First-principles data

1. Hg2(H4TeO6)(H6TeO6)·2H2O (P-1): r²SCAN+rVV10 bulk over shear modulus 1.89, longitudinal sound speed 2.86 km/s, transverse sound speed 1.59 km/s, mean sound speed 1.77 km/s, Debye temperature 243 K, minimum lattice thermal conductivity 0.71 W/(m K)
2. InHf2(PO4)3 (R-3c): DFT-r2SCAN bulk over shear modulus 2.41, longitudinal sound speed 6.53 km/s, transverse sound speed 3.38 km/s, mean sound speed 3.78 km/s, Debye temperature 460 K, minimum lattice thermal conductivity 1.2 W/(m K)
3. Mg2FeNbO6 (R3): r²SCAN+U bulk over shear modulus 2.04, longitudinal sound speed 7.85 km/s, transverse sound speed 4.27 km/s, mean sound speed 4.77 km/s, Debye temperature 646 K, minimum lattice thermal conductivity 1.9 W/(m K)
4. YPtZn2Al (Imm2): DFT-r2SCAN (remark: metallic, and in good metals electrons carry most of the heat) bulk over shear modulus 3.24, longitudinal sound speed 4.22 km/s, transverse sound speed 1.97 km/s, mean sound speed 2.22 km/s, Debye temperature 252 K, minimum lattice thermal conductivity 0.66 W/(m K)